Simulation summary

* IrMg3 (Pnma, no. 62): r2SCAN density of states at the Fermi level with spin-orbit coupling 0.33 per eV per atom, binding energy per atom relative to free atoms (SOC included) 3.19 eV/atom
* AuAm2P2O (C2/m, no. 12): r2SCAN density of states at the Fermi level with spin-orbit coupling 0.74 per eV per atom
* GaPtSc4O (Cmcm, no. 63): r2SCAN density of states at the Fermi level with spin-orbit coupling 0.62 per eV per atom
* Nb5Ta5Si6 (Cm, no. 8): r2SCAN density of states at the Fermi level with spin-orbit coupling 0.44 per eV per atom, binding energy per atom relative to free atoms (SOC included) 6.74 eV/atom
* Al2ZnPtSr (I4mm, no. 107): r2SCAN density of states at the Fermi level with spin-orbit coupling 0.54 per eV per atom
* OsEu6O12 (R-3, no. 148): r2SCAN density of states at the Fermi level with spin-orbit coupling 0.53 per eV per atom
* PtNpPH (P3m1, no. 156): r2SCAN density of states at the Fermi level with spin-orbit coupling 0.36 per eV per atom
* Sn3NiY (Pbcm, no. 57): r2SCAN density of states at the Fermi level with spin-orbit coupling 0.46 per eV per atom
* SnZn2Au4Ca (R-3m, no. 166): r2SCAN density of states at the Fermi level with spin-orbit coupling 0.41 per eV per atom
* AgHf10Sb5 (I422, no. 97): r2SCAN density of states at the Fermi level with spin-orbit coupling 0.50 per eV per atom
* AuRh3Y2Ge4 (P-4m2, no. 115): r2SCAN density of states at the Fermi level with spin-orbit coupling 0.53 per eV per atom
* Ca3Pt2In (Immm): r2SCAN density of states at the Fermi level with spin-orbit coupling 0.60 per eV per atom
* PtNi4Y (Cmmm, no. 65): r2SCAN density of states at the Fermi level with spin-orbit coupling 0.70 per eV per atom, binding energy per atom relative to free atoms (SOC included) 5.05 eV/atom
* Yb2PdB2O6 (P-1, no. 2): r2SCAN density of states at the Fermi level with spin-orbit coupling 0.99 per eV per atom
* PtPdCa3 (P2_1/c, no. 14): r2SCAN density of states at the Fermi level with spin-orbit coupling 0.37 per eV per atom
* IrNiLaGe2 (I-4m2, no. 119): r2SCAN density of states at the Fermi level with spin-orbit coupling 0.42 per eV per atom